## Hf5N2 (space group P-1), Bi substituting for Hf (site 3 of 3), 1 in 20
PBEsol results
DOS within ~0.4 eV of EF: 0.585 states/eV per atom

## Ti3InS6 (space group P-3m1), neutral vacant titanium site (site 2 of 2), 30-site supercell
rVV10 results
DOS within ~0.4 eV of EF: 0.316 states/eV per atom

## BaPdSiGe2 (space group I4mm)
PBEsol results
DOS within ~0.4 eV of EF: 0.341 states/eV per atom

## CsCl-type RhIn (space group Pm-3m), Ni substituting for Rh, 25% Ni
WC results
DOS within ~0.4 eV of EF: 0.569 states/eV per atom